First-principles data

At the DFT (r2SCAN) level, Pb1 Se8 V4 in C2/m, #12 shows a nearest neighbours (V–Se) of 2.46 Å and a nearest neighbours (Pb–Se) of 3.02 Å.